Relaxed structures from a DFT study of Ge on Ga's site next to Li on Ga's site in GaN (P63mc)

They can include metastable forms and reference structures, such as a clean host or a free molecule. Learned potentials proposed many of the starting structures, and made any amorphous part.

A periodic cell (Ga148GeLiN150, charge +1, net moment 2 μB), relaxed in r2SCAN:
300
Lattice="15.919 0 0 -7.9595 13.7863 0 0 0 15.5531" pbc="T T T"
Ga 6.367 1.84 0.001
Ga 9.558 1.839 0
Ga 3.189 1.855 0.008
Ga -1.609 4.601 0.003
Ga 1.613 4.605 0.01
Ga 4.783 4.596 0.002
Ga 7.959 4.592 0.001
Ga 11.136 4.601 0.002
Ga 3.184 7.345 0.004
Ga 6.367 7.346 0.002
Ga 9.548 7.347 0.004
Ga -3.186 7.355 0
Ga 0 7.356 0.003
Ga -4.783 10.114 0
Ga -1.593 10.112 0.003
Ga 1.594 10.111 0.002
Ga 4.778 10.106 0.006
Ga 7.948 10.104 0.008
Ga -6.392 12.862 0.014
Ga -3.183 12.874 0.008
Ga -0.003 12.874 0.006
Ga 3.194 12.874 0.011
N 0 1.846 1.88
N 12.733 1.844 1.95
N -1.593 4.596 1.95
N 3.181 1.84 1.953
N 6.366 1.837 1.953
N 9.552 1.837 1.952
N 1.594 4.596 1.955
N 4.775 4.593 1.954
N 7.959 4.593 1.954
N 11.141 4.596 1.954
N 3.182 7.347 1.955
N 6.367 7.347 1.955
N 9.551 7.348 1.955
N -3.185 7.353 1.952
N -0.001 7.353 1.954
N -4.778 10.111 1.952
N -1.594 10.111 1.954
N 1.591 10.109 1.954
N 4.772 10.097 1.958
N 7.96 10.098 1.958
N -6.369 12.869 1.955
N -3.185 12.868 1.956
N -0.003 12.868 1.955
N 3.179 12.867 1.958
N 6.365 12.853 2.04
Ga 1.6 0.912 2.587
Ga 4.778 0.918 2.597
Ga 7.96 0.919 2.594
Ga 11.142 0.918 2.592
Ga 14.309 0.898 2.562
Ga -0.002 3.695 2.588
Ga 3.188 3.679 2.599
Ga 6.369 3.675 2.595
Ga 9.551 3.676 2.594
Ga 12.73 3.678 2.594
Ga -1.594 6.439 2.594
Ga 1.591 6.438 2.598
Ga 4.776 6.431 2.596
Ga 7.959 6.43 2.595
Ga 11.142 6.433 2.595
Ga -3.186 9.192 2.593
Ga -0.001 9.192 2.595
Ga 3.181 9.187 2.595
Ga 6.365 9.185 2.596
Ga 9.551 9.186 2.595
Ga -4.775 11.945 2.595
Ga -1.592 11.947 2.597
Ga 1.59 11.947 2.595
Ga 4.78 11.942 2.581
Ga 7.946 11.94 2.583
N 1.585 0.923 4.532
N 4.773 0.919 4.547
N 7.958 0.919 4.546
N 11.143 0.918 4.545
N 14.332 0.926 4.529
N -0.001 3.671 4.532
N 3.183 3.676 4.547
N 6.366 3.675 4.547
N 9.551 3.675 4.546
N 12.734 3.677 4.544
N -1.593 6.433 4.545
N 1.589 6.431 4.548
N 4.774 6.431 4.548
N 7.959 6.431 4.548
N 11.144 6.433 4.547
N -3.185 9.191 4.546
N -0.002 9.19 4.547
N 3.18 9.186 4.548
N 6.366 9.187 4.549
N 9.553 9.187 4.548
N -4.776 11.949 4.546
N -1.594 11.948 4.548
N 1.588 11.947 4.547
N 4.767 11.941 4.552
N 7.965 11.941 4.551
Ga -0.002 1.838 5.183
Ga 3.183 1.839 5.183
Ga 6.367 1.838 5.187
Ga 9.55 1.838 5.185
Ga 12.734 1.839 5.177
Ga -1.594 4.595 5.182
Ga 1.591 4.595 5.184
Ga 4.777 4.595 5.188
Ga 7.959 4.594 5.186
Ga 11.141 4.595 5.186
Ga 6.367 7.349 5.186
Ga -3.185 7.353 5.186
Ga -0.002 7.353 5.187
Ga 3.182 7.35 5.187
Ga 9.551 7.35 5.186
Ga -4.777 10.109 5.186
Ga -1.594 10.11 5.187
Ga 1.59 10.109 5.186
Ga 4.772 10.106 5.185
Ga 7.96 10.105 5.186
Ga -6.368 12.866 5.181
Ga -3.184 12.867 5.187
Ga -0.002 12.867 5.186
Ga 3.18 12.866 5.183
Ga 6.366 12.865 5.165
N -0.001 1.839 7.134
N 3.182 1.837 7.135
N 6.366 1.837 7.139
N 9.551 1.838 7.138
N 12.736 1.838 7.132
N -1.592 4.596 7.134
N 1.59 4.595 7.136
N 4.774 4.594 7.14
N 7.959 4.594 7.139
N 11.143 4.595 7.139
N -3.184 7.353 7.139
N -0.001 7.353 7.14
N 3.182 7.352 7.14
N 6.367 7.351 7.139
N 9.551 7.352 7.139
N -4.777 10.111 7.139
N -1.593 10.11 7.14
N 1.591 10.11 7.14
N 4.775 10.109 7.14
N 7.959 10.11 7.14
N -6.369 12.869 7.135
N -3.185 12.867 7.14
N -0.001 12.867 7.14
N 3.183 12.867 7.138
N 6.367 12.869 7.126
Ga 1.592 0.919 7.773
Ga 4.775 0.919 7.777
Ga 7.959 0.919 7.777
Ga 11.143 0.92 7.773
Ga 14.325 0.918 7.771
Ga -0.002 3.679 7.774
Ga 3.182 3.676 7.776
Ga 6.367 3.676 7.778
Ga 9.551 3.676 7.777
Ga 12.735 3.677 7.774
Ga -1.593 6.434 7.777
Ga 1.59 6.434 7.777
Ga 4.775 6.433 7.778
Ga 7.959 6.432 7.777
Ga 11.143 6.434 7.777
Ga -3.185 9.191 7.778
Ga -0.001 9.191 7.778
Ga 3.182 9.19 7.777
Ga 6.366 9.189 7.774
Ga 9.551 9.19 7.777
Ga -4.777 11.948 7.776
Ga -1.593 11.948 7.778
Ga 1.591 11.948 7.776
Ga 4.777 11.949 7.771
Ga 7.956 11.95 7.771
N 1.591 0.92 9.727
N 4.774 0.92 9.732
N 7.96 0.919 9.731
N 11.145 0.92 9.728
N 14.326 0.921 9.724
N -0.001 3.679 9.728
N 3.182 3.676 9.732
N 6.367 3.676 9.731
N 9.551 3.676 9.73
N 12.736 3.677 9.729
N -1.593 6.434 9.732
N 1.591 6.434 9.732
N 4.775 6.433 9.731
N 7.959 6.433 9.731
N 11.142 6.435 9.731
N -3.186 9.193 9.732
N -0.001 9.192 9.732
N 3.183 9.192 9.731
N 6.367 9.19 9.728
N 9.55 9.192 9.731
N -4.779 11.95 9.732
N -1.593 11.949 9.732
N 1.593 11.949 9.731
N 4.778 11.95 9.727
N 7.957 11.951 9.728
Ga -0.002 1.84 10.354
Ga 3.183 1.839 10.367
Ga 6.368 1.838 10.368
Ga 9.552 1.839 10.368
Ga 12.735 1.839 10.368
Ga -1.593 4.597 10.368
Ga 1.592 4.597 10.367
Ga 4.777 4.596 10.367
Ga 7.959 4.595 10.368
Ga 11.142 4.596 10.367
Ga -3.186 7.354 10.369
Ga -0.001 7.354 10.368
Ga 3.184 7.354 10.368
Ga 6.367 7.352 10.368
Ga 9.55 7.353 10.368
Ga -4.778 10.111 10.369
Ga -1.593 10.111 10.369
Ga 1.592 10.111 10.369
Ga 4.776 10.111 10.364
Ga 7.957 10.111 10.364
Ga -6.371 12.869 10.364
Ga -3.185 12.868 10.368
Ga 0 12.868 10.368
Ga 3.186 12.869 10.364
Ga 6.366 12.872 10.37
N 0.003 1.843 12.307
N 3.18 1.838 12.329
N 6.366 1.837 12.324
N 9.553 1.838 12.323
N 12.738 1.839 12.322
N -1.589 4.595 12.329
N 1.59 4.596 12.327
N 4.775 4.594 12.322
N 7.96 4.594 12.322
N 11.143 4.597 12.321
N -3.184 7.354 12.324
N 0 7.355 12.323
N 3.184 7.353 12.323
N 6.367 7.35 12.322
N 9.55 7.354 12.322
N -4.78 10.114 12.325
N -1.593 10.111 12.324
N 1.593 10.112 12.324
N 4.778 10.108 12.317
N 7.955 10.109 12.316
N -6.371 12.875 12.324
N -3.186 12.867 12.324
N 0.001 12.867 12.324
N 3.185 12.87 12.318
N 6.367 12.879 12.328
Ga 1.583 0.925 12.938
Ga 0.001 3.674 12.942
Ga 4.776 0.918 12.959
Ga 7.961 0.919 12.961
Ga 11.147 0.92 12.96
Ga 14.334 0.932 12.976
Ga 3.186 3.68 12.958
Ga 6.369 3.676 12.959
Ga 9.552 3.677 12.96
Ga 12.732 3.678 12.962
Ga -1.592 6.438 12.958
Ga 1.591 6.439 12.958
Ga 4.776 6.433 12.96
Ga 7.959 6.432 12.961
Ga 11.141 6.436 12.96
Ga -3.186 9.193 12.96
Ga 0 9.194 12.96
Ga 3.187 9.193 12.962
Ga 6.366 9.188 12.961
Ga 9.546 9.193 12.961
Ga -1.592 11.948 12.959
Ga 1.596 11.95 12.961
Ga 4.781 11.949 12.968
Ga 7.949 11.948 12.967
Ga -4.781 11.951 12.96
N 4.761 0.922 14.915
N 7.96 0.921 14.915
N 11.159 0.923 14.915
N 1.535 0.96 14.932
N 14.383 1.036 14.907
N 0.017 3.641 14.934
N 3.186 3.679 14.913
N 6.367 3.674 14.913
N 9.551 3.676 14.913
N 12.726 3.692 14.914
N -1.587 6.43 14.914
N 1.585 6.427 14.914
N 4.774 6.429 14.914
N 7.959 6.429 14.915
N 11.143 6.437 14.913
N -3.187 9.195 14.915
N -0.002 9.193 14.915
N 3.175 9.175 14.915
N 6.365 9.179 14.915
N 9.554 9.181 14.915
N 4.682 11.884 14.883
N 8.047 11.882 14.88
N -4.78 11.964 14.916
N -1.595 11.951 14.914
N 1.585 11.95 14.915
Ge -0.026 1.844 15.536
Li 6.362 12.931 15.535
Ga 12.751 1.846 15.551

A periodic cell (Ga148GeLiN150, net moment 1 μB), relaxed in r2SCAN:
300
Lattice="15.919 0 0 -7.9595 13.7863 0 0 0 15.5531" pbc="T T T"
Ge -0.001 1.823 0.03
Ga 6.365 1.838 0.001
Ga 9.551 1.838 0.001
Ga 3.192 1.853 0.011
Ga 12.724 1.853 0.011
Ga 4.775 4.595 0.009
Ga 7.958 4.594 0.002
Ga 11.141 4.595 0.009
Ga -3.178 7.346 0.009
Ga -0.001 7.347 0.01
Ga 3.175 7.346 0.009
Ga 6.364 7.35 0.003
Ga 9.552 7.35 0.003
Ga -4.775 10.108 0.002
Ga -1.592 10.107 0.003
Ga 1.589 10.107 0.003
Ga 4.773 10.108 0.002
Ga 7.958 10.103 0.003
Ga -6.373 12.853 0.014
Ga -3.184 12.866 0.004
Ga -0.001 12.865 0.001
Ga 3.181 12.866 0.004
Ga 6.37 12.853 0.014
Ga -1.608 4.592 0.06
Ga 1.605 4.592 0.06
N -0.001 1.74 1.859
N 3.187 1.837 1.952
N 6.368 1.835 1.953
N 9.549 1.835 1.953
N 12.729 1.837 1.952
N -1.657 4.627 1.956
N 1.655 4.627 1.956
N 4.794 4.592 1.956
N 7.958 4.594 1.953
N 11.122 4.592 1.956
N -3.19 7.368 1.956
N -0.001 7.357 1.957
N 3.187 7.368 1.956
N 6.367 7.354 1.954
N 9.549 7.354 1.954
N -4.777 10.111 1.952
N -1.592 10.113 1.954
N 1.589 10.113 1.954
N 4.774 10.111 1.952
N 7.958 10.109 1.953
N -6.358 12.854 1.954
N -3.182 12.867 1.954
N -0.001 12.867 1.953
N 3.179 12.867 1.954
N 6.356 12.854 1.954
Li -0.001 3.674 2.426
Ga 1.586 0.924 2.57
Ga 4.774 0.92 2.592
Ga 7.958 0.917 2.592
Ga 11.142 0.92 2.592
Ga 14.331 0.924 2.57
Ga 3.168 3.693 2.586
Ga 6.37 3.676 2.593
Ga 9.546 3.676 2.593
Ga 12.748 3.693 2.586
Ga -1.592 6.409 2.583
Ga 1.589 6.409 2.583
Ga 4.769 6.431 2.587
Ga 7.958 6.433 2.591
Ga 11.147 6.432 2.587
Ga -3.184 9.192 2.592
Ga -0.001 9.185 2.592
Ga 3.182 9.192 2.592
Ga 6.365 9.19 2.591
Ga 9.552 9.19 2.591
Ga -4.771 11.944 2.593
Ga -1.591 11.947 2.593
Ga 1.588 11.947 2.593
Ga 4.768 11.944 2.593
Ga 7.958 11.948 2.59
N 1.589 0.919 4.527
N 4.774 0.92 4.546
N 7.958 0.919 4.546
N 11.143 0.92 4.546
N 14.327 0.919 4.527
N 3.195 3.677 4.548
N 6.371 3.675 4.547
N 9.546 3.675 4.547
N 12.722 3.677 4.548
N -1.598 6.448 4.548
N 1.595 6.448 4.548
N 4.776 6.435 4.545
N 7.958 6.434 4.545
N 11.141 6.435 4.545
N -3.187 9.198 4.547
N -0.001 9.195 4.548
N 3.184 9.198 4.547
N 6.366 9.193 4.545
N 9.55 9.193 4.545
N -4.775 11.949 4.546
N 4.772 11.949 4.546
N 7.958 11.949 4.543
N -1.593 11.95 4.547
N 1.59 11.95 4.547
N -0.001 3.686 4.749
Ga -0.001 1.806 5.175
Ga 3.182 1.842 5.176
Ga 6.367 1.839 5.184
Ga 9.55 1.839 5.184
Ga 12.735 1.842 5.176
Ga -1.63 4.622 5.174
Ga 1.627 4.622 5.174
Ga 4.782 4.597 5.182
Ga 7.958 4.596 5.185
Ga 11.134 4.597 5.182
Ga -3.189 7.361 5.181
Ga -0.001 7.355 5.181
Ga 3.186 7.361 5.181
Ga 6.366 7.353 5.182
Ga 9.55 7.353 5.182
Ga -4.777 10.112 5.185
Ga -1.593 10.112 5.184
Ga 1.59 10.112 5.184
Ga 4.775 10.112 5.185
Ga 7.958 10.11 5.182
Ga -6.367 12.867 5.176
Ga -3.184 12.869 5.184
Ga -0.001 12.868 5.185
Ga 3.181 12.869 5.184
Ga 6.364 12.867 5.176
N -0.001 1.835 7.139
N 3.182 1.838 7.134
N 6.367 1.839 7.139
N 9.55 1.839 7.139
N 12.734 1.838 7.134
N -1.6 4.601 7.142
N 1.598 4.601 7.142
N 4.777 4.597 7.139
N 7.958 4.597 7.139
N 11.139 4.597 7.139
N -3.188 7.356 7.138
N -0.001 7.355 7.14
N 3.185 7.356 7.138
N 6.367 7.354 7.137
N 9.549 7.354 7.137
N -4.778 10.112 7.139
N -1.594 10.112 7.139
N 1.591 10.112 7.139
N 4.776 10.112 7.139
N 7.958 10.112 7.137
N -6.369 12.869 7.132
N -3.185 12.868 7.139
N -0.001 12.868 7.139
N 3.182 12.868 7.139
N 6.366 12.869 7.132
Ga 1.596 0.917 7.773
Ga 4.775 0.92 7.774
Ga 7.958 0.919 7.777
Ga 11.141 0.92 7.774
Ga 14.32 0.917 7.773
Ga -0.001 3.682 7.764
Ga 3.188 3.676 7.775
Ga 6.368 3.677 7.776
Ga 9.549 3.677 7.776
Ga 12.728 3.676 7.775
Ga -1.595 6.442 7.776
Ga 1.592 6.442 7.776
Ga 4.775 6.436 7.776
Ga 7.958 6.435 7.776
Ga 11.141 6.436 7.776
Ga -3.186 9.193 7.777
Ga -0.001 9.193 7.776
Ga 3.183 9.193 7.777
Ga 6.367 9.191 7.776
Ga 9.55 9.191 7.776
Ga -4.777 11.949 7.774
Ga -1.593 11.949 7.776
Ga 1.59 11.949 7.776
Ga 4.774 11.949 7.774
Ga 7.958 11.95 7.772
N 1.591 0.919 9.728
N 4.774 0.92 9.729
N 7.958 0.919 9.731
N 11.143 0.92 9.729
N 14.325 0.919 9.728
N -0.001 3.678 9.722
N 3.182 3.676 9.731
N 6.366 3.676 9.731
N 9.55 3.676 9.731
N 12.735 3.676 9.731
N -1.593 6.433 9.731
N 1.591 6.433 9.731
N 4.774 6.434 9.73
N 7.958 6.434 9.73
N 11.142 6.434 9.73
N -3.185 9.191 9.731
N -0.001 9.191 9.73
N 3.183 9.191 9.731
N 6.366 9.191 9.73
N 9.55 9.191 9.73
N -4.778 11.949 9.73
N -1.593 11.948 9.73
N 1.591 11.948 9.73
N 4.775 11.949 9.73
N 7.958 11.949 9.729
Ga -0.001 1.841 10.354
Ga 3.184 1.839 10.366
Ga 6.367 1.839 10.368
Ga 9.55 1.839 10.368
Ga 12.732 1.839 10.366
Ga -1.592 4.595 10.368
Ga 1.589 4.595 10.368
Ga 4.775 4.597 10.368
Ga 7.958 4.596 10.369
Ga 11.141 4.597 10.368
Ga -3.186 7.353 10.37
Ga -0.001 7.353 10.369
Ga 3.183 7.353 10.37
Ga 6.366 7.352 10.369
Ga 9.55 7.352 10.369
Ga -4.777 10.109 10.368
Ga -1.593 10.11 10.369
Ga 1.59 10.11 10.369
Ga 4.774 10.109 10.368
Ga 7.958 10.109 10.367
Ga -6.369 12.866 10.366
Ga -3.184 12.867 10.367
Ga -0.001 12.867 10.369
Ga 3.182 12.867 10.367
Ga 6.366 12.866 10.366
N -0.001 1.838 12.311
N 3.179 1.837 12.324
N 6.365 1.837 12.322
N 9.551 1.837 12.322
N 12.737 1.837 12.324
N -1.587 4.59 12.326
N 1.585 4.59 12.326
N 4.773 4.594 12.321
N 7.958 4.595 12.322
N 11.144 4.594 12.321
N -3.183 7.349 12.323
N -0.001 7.35 12.321
N 3.18 7.349 12.323
N 6.366 7.352 12.323
N 9.551 7.352 12.323
N -4.777 10.11 12.322
N -1.593 10.109 12.322
N 1.59 10.109 12.322
N 4.774 10.11 12.322
N 7.958 10.11 12.322
N -6.37 12.87 12.325
N -3.185 12.867 12.321
N -0.001 12.867 12.322
N 3.182 12.867 12.321
N 6.367 12.87 12.325
Ga 1.586 0.922 12.94
Ga 14.33 0.922 12.94
Ga 4.775 0.917 12.959
Ga 7.958 0.918 12.961
Ga 11.141 0.917 12.959
Ga -0.001 3.669 12.961
Ga 3.182 3.679 12.964
Ga 6.366 3.677 12.962
Ga 9.551 3.677 12.962
Ga 12.734 3.679 12.964
Ga -1.591 6.43 12.966
Ga 1.588 6.43 12.966
Ga 4.773 6.433 12.964
Ga 7.958 6.433 12.963
Ga 11.143 6.433 12.964
Ga -3.183 9.188 12.962
Ga -0.001 9.188 12.963
Ga 3.181 9.188 12.962
Ga 6.365 9.189 12.961
Ga 9.551 9.189 12.961
Ga -4.774 11.947 12.959
Ga -1.592 11.946 12.961
Ga 1.59 11.946 12.961
Ga 4.772 11.947 12.959
Ga 7.958 11.945 12.96
N 1.543 0.945 14.92
N 4.763 0.917 14.912
N 7.958 0.917 14.913
N 11.154 0.917 14.912
N 14.374 0.945 14.92
N -0.001 3.602 14.94
N 3.183 3.673 14.909
N 6.366 3.674 14.913
N 9.551 3.674 14.913
N 12.734 3.673 14.909
N -1.584 6.418 14.912
N 1.582 6.418 14.912
N 4.771 6.432 14.915
N 7.958 6.433 14.915
N 11.145 6.432 14.915
N -3.184 9.189 14.914
N -0.001 9.187 14.914
N 3.181 9.189 14.914
N 6.365 9.191 14.914
N 9.551 9.191 14.914
N -1.594 11.947 14.914
N 1.592 11.947 14.914
N 7.958 11.948 14.913
N -4.782 11.957 14.912
N 4.779 11.957 14.912

A periodic cell (Ga148GeLiN150, charge -1), relaxed in r2SCAN:
300
Lattice="15.919 0 0 -7.9595 13.7863 0 0 0 15.5531" pbc="T T T"
Ge -0.001 1.834 0.033
Ga 6.364 1.84 0.003
Ga 9.553 1.84 0.003
Ga 3.189 1.857 0.011
Ga 12.728 1.858 0.011
Ga 4.771 4.594 0.011
Ga 7.959 4.594 0.004
Ga 11.147 4.594 0.011
Ga -3.173 7.345 0.01
Ga -0.001 7.345 0.008
Ga 3.172 7.345 0.01
Ga 6.363 7.35 0.004
Ga 9.555 7.35 0.004
Ga -4.774 10.11 0.004
Ga -1.591 10.107 0.004
Ga 1.59 10.107 0.004
Ga 4.773 10.11 0.004
Ga 7.959 10.106 0.005
Ga -6.373 12.861 0.017
Ga -3.184 12.868 0.006
Ga -0.001 12.866 0.003
Ga 3.183 12.868 0.006
Ga 6.372 12.861 0.017
Ga -1.605 4.595 0.057
Ga 1.604 4.595 0.057
N -0.001 1.737 1.851
N 3.187 1.838 1.95
N 12.731 1.838 1.95
N -1.662 4.633 1.931
N 1.661 4.633 1.931
N 6.368 1.836 1.953
N 9.549 1.836 1.953
N 4.795 4.591 1.956
N 7.959 4.594 1.954
N 11.123 4.591 1.956
N -3.189 7.371 1.955
N -0.001 7.358 1.952
N 3.188 7.371 1.955
N 6.368 7.354 1.955
N 9.55 7.354 1.955
N -4.776 10.113 1.954
N -1.591 10.114 1.955
N 1.59 10.114 1.955
N 4.775 10.113 1.954
N 7.959 10.111 1.955
N -6.358 12.857 1.956
N -3.182 12.868 1.956
N -0.001 12.868 1.954
N 3.18 12.868 1.956
N 6.356 12.857 1.956
Ga 1.579 0.936 2.579
Ga 4.77 0.924 2.594
Ga 7.959 0.919 2.593
Ga 11.147 0.924 2.594
Ga 14.339 0.936 2.579
Li -0.001 3.696 2.589
Ga 3.152 3.699 2.588
Ga 6.367 3.678 2.595
Ga 9.55 3.678 2.595
Ga 12.766 3.699 2.588
Ga -1.587 6.396 2.584
Ga 1.586 6.396 2.584
Ga 4.765 6.43 2.587
Ga 7.959 6.433 2.591
Ga 11.152 6.43 2.587
Ga -3.183 9.19 2.593
Ga -0.001 9.18 2.593
Ga 3.182 9.19 2.593
Ga 6.365 9.191 2.592
Ga 9.553 9.191 2.592
Ga -4.773 11.947 2.596
Ga -1.591 11.947 2.595
Ga 1.59 11.947 2.595
Ga 4.772 11.947 2.596
Ga 7.959 11.953 2.592
N 1.586 0.919 4.531
N 4.774 0.919 4.547
N 7.959 0.919 4.547
N 11.143 0.919 4.547
N 14.331 0.919 4.531
N 3.19 3.677 4.547
N 6.37 3.676 4.549
N 9.548 3.676 4.549
N 12.728 3.677 4.547
N -1.595 6.439 4.547
N 1.594 6.439 4.547
N 4.776 6.435 4.545
N 7.959 6.434 4.546
N 11.142 6.435 4.545
N -3.186 9.195 4.548
N -0.001 9.193 4.547
N 3.185 9.195 4.548
N 6.367 9.192 4.546
N 9.551 9.192 4.546
N -4.776 11.949 4.549
N -1.592 11.95 4.548
N 1.591 11.95 4.548
N 4.775 11.949 4.549
N 7.959 11.948 4.545
N -0.001 3.673 4.618
Ga 3.173 1.846 5.173
Ga 6.365 1.84 5.183
Ga 9.553 1.84 5.183
Ga 12.744 1.846 5.173
Ga -0.001 1.879 5.167
Ga -1.56 4.578 5.156
Ga 1.559 4.578 5.156
Ga 4.768 4.594 5.179
Ga 7.959 4.595 5.184
Ga 11.15 4.594 5.179
Ga -3.177 7.348 5.178
Ga -0.001 7.343 5.175
Ga 3.176 7.348 5.178
Ga 6.364 7.351 5.181
Ga 9.554 7.351 5.181
Ga -4.775 10.111 5.185
Ga -1.592 10.108 5.183
Ga 1.59 10.108 5.183
Ga 4.774 10.111 5.185
Ga 7.959 10.112 5.183
Ga -6.37 12.878 5.176
Ga -3.185 12.87 5.184
Ga -0.001 12.868 5.184
Ga 3.184 12.87 5.184
Ga 6.369 12.878 5.176
N -0.001 1.823 7.149
N 3.183 1.837 7.134
N 6.367 1.838 7.139
N 9.55 1.838 7.139
N 12.735 1.837 7.134
N -1.605 4.603 7.145
N 1.604 4.603 7.145
N 4.779 4.596 7.138
N 7.959 4.596 7.14
N 11.139 4.596 7.138
N -3.187 7.357 7.137
N -0.001 7.354 7.138
N 3.186 7.357 7.137
N 6.368 7.354 7.137
N 9.55 7.354 7.137
N -4.777 10.111 7.14
N -1.593 10.112 7.139
N 1.591 10.112 7.139
N 4.776 10.111 7.14
N 7.959 10.111 7.139
N -6.367 12.866 7.135
N -3.184 12.867 7.139
N -0.001 12.868 7.139
N 3.183 12.867 7.139
N 6.366 12.866 7.135
Ga -0.001 3.68 7.739
Ga 1.589 0.92 7.771
Ga 4.772 0.922 7.772
Ga 7.959 0.92 7.776
Ga 11.146 0.922 7.772
Ga 14.329 0.92 7.771
Ga 3.179 3.68 7.769
Ga 6.366 3.678 7.774
Ga 9.552 3.678 7.774
Ga 12.738 3.68 7.769
Ga -1.594 6.43 7.769
Ga 1.592 6.43 7.769
Ga 4.773 6.434 7.772
Ga 7.959 6.434 7.775
Ga 11.144 6.434 7.772
Ga -3.184 9.19 7.774
Ga -0.001 9.187 7.772
Ga 3.183 9.19 7.774
Ga 6.367 9.191 7.775
Ga 9.551 9.191 7.775
Ga -4.778 11.949 7.773
Ga -1.593 11.948 7.775
Ga 1.591 11.948 7.775
Ga 4.776 11.949 7.773
Ga 7.959 11.951 7.771
N 1.595 0.916 9.73
N 4.776 0.919 9.729
N 7.959 0.919 9.731
N 11.142 0.919 9.729
N 14.323 0.916 9.73
N -0.001 3.677 9.715
N 3.185 3.675 9.731
N 6.368 3.676 9.73
N 9.55 3.676 9.73
N 12.732 3.675 9.731
N -1.593 6.436 9.73
N 1.592 6.436 9.73
N 4.776 6.435 9.728
N 7.959 6.434 9.73
N 11.142 6.435 9.728
N -3.185 9.192 9.73
N -0.001 9.193 9.728
N 3.183 9.192 9.73
N 6.367 9.191 9.731
N 9.551 9.191 9.731
N -4.777 11.948 9.731
N -1.592 11.948 9.73
N 1.591 11.948 9.73
N 4.775 11.948 9.731
N 7.959 11.948 9.73
Ga -0.001 1.844 10.345
Ga 3.184 1.839 10.364
Ga 6.367 1.839 10.367
Ga 9.551 1.839 10.367
Ga 12.734 1.839 10.364
Ga -1.589 4.594 10.358
Ga 1.587 4.594 10.358
Ga 4.774 4.596 10.366
Ga 7.959 4.596 10.368
Ga 11.143 4.596 10.366
Ga -3.183 7.352 10.367
Ga -0.001 7.353 10.364
Ga 3.182 7.352 10.367
Ga 6.366 7.352 10.369
Ga 9.552 7.352 10.369
Ga -4.775 10.109 10.368
Ga -1.592 10.109 10.368
Ga 1.591 10.109 10.368
Ga 4.774 10.109 10.368
Ga 7.959 10.11 10.368
Ga -6.368 12.868 10.366
Ga -3.184 12.868 10.367
Ga -0.001 12.867 10.368
Ga 3.183 12.868 10.367
Ga 6.367 12.868 10.366
N -0.001 1.838 12.305
N 3.181 1.836 12.322
N 6.366 1.838 12.322
N 9.552 1.838 12.322
N 12.736 1.836 12.322
N -1.587 4.591 12.318
N 1.586 4.591 12.318
N 4.775 4.596 12.318
N 7.959 4.595 12.322
N 11.142 4.596 12.318
N -3.184 7.352 12.32
N -0.001 7.354 12.315
N 3.183 7.352 12.32
N 6.367 7.353 12.323
N 9.551 7.353 12.323
N -4.776 10.111 12.323
N -1.592 10.11 12.321
N 1.591 10.11 12.321
N 4.775 10.111 12.323
N 7.959 10.111 12.323
N -6.369 12.869 12.326
N -3.184 12.867 12.321
N -0.001 12.867 12.322
N 3.183 12.867 12.321
N 6.368 12.869 12.326
Ga 1.586 0.925 12.939
Ga 14.332 0.925 12.939
Ga 4.774 0.919 12.96
Ga 7.959 0.92 12.962
Ga 11.143 0.919 12.96
Ga -0.001 3.67 12.954
Ga 3.182 3.679 12.959
Ga 6.365 3.678 12.963
Ga 9.552 3.678 12.963
Ga 12.736 3.679 12.959
Ga -1.589 6.431 12.96
Ga 1.588 6.431 12.96
Ga 4.772 6.433 12.964
Ga 7.959 6.433 12.964
Ga 11.145 6.433 12.964
Ga -3.183 9.188 12.963
Ga -0.001 9.187 12.963
Ga 3.181 9.188 12.963
Ga 6.366 9.19 12.963
Ga 9.552 9.19 12.963
Ga -4.775 11.948 12.961
Ga -1.592 11.946 12.962
Ga 1.591 11.946 12.962
Ga 4.773 11.948 12.961
Ga 7.959 11.947 12.963
N 1.543 0.948 14.916
N 4.764 0.918 14.913
N 7.959 0.919 14.914
N 11.154 0.918 14.913
N 14.374 0.948 14.916
N -0.001 3.605 14.926
N 3.186 3.673 14.9
N 6.366 3.675 14.913
N 9.551 3.675 14.913
N 12.732 3.673 14.9
N -1.584 6.424 14.9
N 1.582 6.424 14.9
N 4.772 6.433 14.915
N 7.959 6.434 14.915
N 11.146 6.433 14.915
N -3.184 9.191 14.913
N -0.001 9.19 14.913
N 3.183 9.191 14.913
N 6.366 9.192 14.915
N 9.551 9.192 14.915
N -1.594 11.949 14.914
N 1.593 11.949 14.914
N -4.782 11.959 14.914
N 4.781 11.959 14.914
N 7.959 11.951 14.915
